DFT results

Task: estimate the PBEsol result for BeZnSeTe (P3m1, #156) ((0001) plane strained biaxially by -0.5%).
Answer: (0001) out-of-plane strain 0.232 %